(010)-oriented AgHgSI surface (P2$_1$2$_1$2$_1$), film 3.8 angstroms in thickness by PBEsol => electron affinity (EA) 3.6 eV
(100)-oriented BaSrSi surface (Pnma), film 12.6 angstroms in thickness by HISS+SOC => electron affinity (EA) 1.5 eV